Computed values

Task: estimate the r2SCAN + spin-orbit coupling + Boltzmann transport with a constant relaxation time result for PdBe12 [I4/mmm, #139] (relaxed using the r2SCAN functional) (remark: the same calculation in r2SCAN missed its lab check on Hall coefficients for a constant mean free path; a component's sign depends on the scattering that is assumed).
Answer: ordinary Hall effect (OHE) coefficient in a weak a-axis magnetic field at 295 K (negative for electrons) 7.10 ×10⁻¹⁰ m³/C, normal Hall coefficient at 295 K in a weak magnetic field parallel to c (negative for n-type conduction) 2.91 ×10⁻¹⁰ m³/C and directional mean of the ordinary Hall coefficient for ωcτ ≪ 1 at 295 K (RH < 0 for electrons) 5.70 ×10⁻¹⁰ m³/C

Task: estimate the rev-vdW-DF2 result for the dissociation of adsorbed HN(CH3)2 into adsorbed N(CH3)2 and H on W(110).
Answer: breaking N-H bond distance at the TS 1.45 angstrom, transition-state imaginary-mode wavenumber with immobile slab atoms, sign dropped 1293 1/cm, net Bader charge on the adsorbate in the activated complex -0.37 e and ΔZPE‡ (forward) -0.25 eV

Task: estimate the TASK on r2SCAN geometries result for SiGe (F-43m) with Bi on 3.7% of the Si sites (8.7×10²⁰ cm⁻³) (ordered alloy, periodic array of neutral dopants, at the undoped r2SCAN lattice, no spin-orbit coupling) (remark: not checked against measurements).
Answer: v_doped/v_undoped (band velocity at the Fermi surface, supercell folding corrected) 0.95, band-unfolding weight on the Fermi surface 93 %, site-projected band weight on Bi (Fermi surface) 4.9 % and site-projected band weight at the Fermi surface (replaced atom, before doping) 1.7 %

Task: estimate the ωB97X-D3(BJ) result for gaseous GeH(NH2)⁻ (doublet, anion of: amidohydridogermanium).
Answer: Ge–H distance (center to ligand) 1.620 angstrom, distance between Ge and N 1.951 angstrom and H–Ge–N interatomic angle 93 deg